First-principles data

AlH(CH3)F* dissociation to AlH(CH3)* + F* on the RhAl(110) surface exposing both Al and Rh; optB88-vdW//rev-vdW-DF2 (remark: this method puts whole depositions too far uphill; a bond is so stretched that an adsorbate may be little more than its pieces); reaction energy (each species adsorbed separately) 0.81 eV
bare (110) face of tungsten, reaction Ru(dmbd)(CO)3 → Ru(dmbd)(CO)2* + CO* (Ru(dmbd)(CO)3 = tricarbonyl(2,3-dimethylbutadiene)ruthenium), in-plane cell area 1.13 nm²; rev-vdW-DF2//r2SCAN+rVV10 (remark: not checked against measurements); reaction energy (from the separated reactants to the adsorbed products) -4.82 eV
SiCl2CH3* decomposition to CH3* + SiCl2* on an Si-terminated PtSi(011) slab with axes labelled so that b < a < c; rev-vdW-DF2 (remark: not checked against measurements); reaction energy (each species adsorbed separately) -0.25 eV
reaction Ti(N(CH3)2)3(Cp)* → Ti(N(CH3)2)2(Cp)* + N(CH3)2* on N/Ti-terminated TiN(100); RPBE//rev-vdW-DF2 (remark: this method puts whole depositions too far uphill); reaction energy (each species adsorbed separately) -0.38 eV
reaction Ru(acac)2(CO)2* → Ru(acac)(CO)2* + acac* on Ru(10-15), acac: acetylacetonate; r2SCAN+rVV10//rev-vdW-DF2 (remark: this method puts whole depositions too far uphill); reaction energy (each species adsorbed separately) -2.84 eV
bare (110) face of molybdenum, reaction pyrrole → C4H4N* + H* (by C-H scission), in-plane cell area 1.12 nm²; optB88-vdW//r2SCAN+rVV10 (remark: not checked against measurements); reaction energy (from the separated reactants to the adsorbed products) -2.29 eV
elementary step Al(C2H5)F2* + * → AlF2* + C2H5* on Al-terminated Al3Ti(110); r2SCAN+rVV10//rev-vdW-DF2 (remark: this method puts whole depositions too far uphill); reaction energy (each species adsorbed separately) 0.62 eV
reaction Si(CH3)2(N(C(CH3)(NCH3))(CH3))* → Me-amd* + Si(CH3)2* on Ir(111), Me-amd: N,N'-dimethylacetamidinate; rev-vdW-DF2 (remark: not checked against measurements); reaction energy (each species adsorbed separately) -0.42 eV
otherwise H-terminated Si(110), reaction SnH3* → SnH* + H2(g) (elimination from an adsorbed fragment; the group's H leaves with one of its own H atoms) at two bonded surface atoms (Ge-SnH3 and Ge-H), in-plane supercell area 1.25 nm²; ωB97M-V//r2SCAN+rVV10 with a CCSD(T) cluster correction (remark: not checked against measurements; the surface rearranged as it relaxed); reaction energy (to the separated products) 0.60 eV; reaction energy (to the adsorbed products, before desorption) 0.53 eV; desorption energy of the gaseous product 0.06 eV
a-HfO2 slab with 6.7 surface OH per nm², reaction O-H* + Ru(tmm)(CO)3 → O-Ru(CO)3(tmm·H)* (Ru(tmm)(CO)3 = tricarbonyl(trimethylenemethane)ruthenium), in-plane cell area 1.19 nm²; ωB97M-V//r2SCAN+rVV10 (remark: not checked against measurements; one patch of a glass that a learned potential made); reaction energy (from the separated reactants to the adsorbed products) -0.68 eV
the reaction HfHCl* → HfCl* + H* on Hf/N-terminated HfN(100); rev-vdW-DF2 (remark: this method puts whole depositions too far uphill; the program warned about an electronic state); reaction energy (each species adsorbed separately) 1.03 eV
surface step CH2CH(C)O* + O* → CHCH(C)O* + OH* on the (211) face of rhodium; r2SCAN+rVV10//rev-vdW-DF2 (remark: not checked against measurements; the slab's lower magnetic state isn't used); reaction energy (each species adsorbed separately) 0.04 eV